DFT results

Co₃PdNi₄ [Pmm2] / r2SCAN / magnetic moment: 1.11 μB per atom
ordered Mo₀.₅W₀.₅RhCo₂ [Amm2] / r2SCAN / magnetic moment: 0.47 μB per atom